DFT results

Sc3FeC4 [Immm] by r²SCAN+rVV10 => formation energy -0.57 eV atom⁻¹
ScTa5Nb10C8 [Pm], short dopant–dopant distance by DFT-r2SCAN (remark: doubtful) => pair interaction energy (negative = attractive) 0.142 eV